the (001) AlSb(BO3)2 surface in C2, No. 5 was studied in r2SCAN+rVV10, where its surface energy equals 1.12 J/m².
the (010) BeSiO3 surface in Cc, No. 9 was studied in r2SCAN, where its surface energy equals 1.26 J/m².
Within r2SCAN+rVV10, the (101) AuGeSiP3 surface in Cc, No. 9 is found to have a surface energy of 0.75 J/m².
Within r2SCAN+rVV10, the (112) face of (C2H6)(CH4)(HCl)2(PBrF2) in P1, No. 1 (remark: perhaps lowered by a distortion) is found to have a surface energy of 0.09 J/m².
the (11-23) Ba3HfTa2Se9 surface in P6_3/mmc, No. 194 was studied in r2SCAN+U, where its surface energy equals 0.46 J/m².
the (111) LiRu2Si surface in Fm-3m, No. 225 was studied in r2SCAN, where its surface energy equals 2.09 J/m².
Within r2SCAN, the (101) Si11As7 surface in P2/m, No. 10 is found to have a surface energy of 0.28 J/m².
the (11-1) Ca3Pd2O6 surface in C2/c, No. 15 was studied in r2SCAN, where its surface energy equals 0.90 J/m².
Within r2SCAN, the (10-17) HgTiO3 surface in R-3, No. 148 is found to have a surface energy of 0.61 J/m².
Within r2SCAN+rVV10, the (201) Ag3NOF8 surface in P4/n, No. 85 is found to have a surface energy of 0.38 J/m².
the (10-3) ordered In0.2Al0.8N surface in P2_1, No. 4 was studied in r2SCAN+rVV10, where its surface energy equals 2.36 J/m².
Within r2SCAN+rVV10, the (100) surface of La3RuN5 in I4/mcm is found to have a surface energy of 1.27 J/m².
the (130) CoFe2Te3 surface in Imm2, No. 44 was studied in r2SCAN (remark: may be polar), where its surface energy equals 0.55 J/m².
the (10-13) Pd3Pb2Sb surface in P6_3/mmc, No. 194 was studied in PBEsol, where its surface energy equals 0.72 J/m².
Within r2SCAN, the (001) surface of MgGaAlO4 in P4122 (remark: may be polar) is found to have a surface energy of 2.30 J/m².
Within r2SCAN, the (130) ordered Mg0.2Zn0.8S surface in I-4, No. 82 is found to have a surface energy of 0.69 J/m².
Within r2SCAN, the (211) surface of MgCuP in F-43m (remark: may be polar) is found to have a surface energy of 0.90 J/m².
Within r2SCAN, the (101) Mo4ReSi3 surface in I4/mcm, No. 140 is found to have a surface energy of 2.35 J/m².
Within r2SCAN, the (100) Na4Ca(CN2)3 surface in Im-3m, No. 229 is found to have a surface energy of 0.72 J/m².
Within r2SCAN+rVV10, the (111) surface of Cs2Si2Te5 in P213 (remark: may be polar) is found to have a surface energy of 0.25 J/m².
The (01-12) surface of Mg3Si2Te6 in R-3 was studied in r2SCAN+rVV10, where its surface energy equals 0.42 J/m².
Within r2SCAN, the (110) Gd2Ni2O7 surface in Fd-3m, No. 227 is found to have a surface energy of 1.36 J/m².
The (0001) surface of KZnN in P63/mmc was studied in r2SCAN, where its surface energy equals 0.45 J/m².
Within r2SCAN+rVV10, the (100) stibnite Sb2S3 surface in Pnma, No. 62 is found to have a surface energy of 0.23 J/m².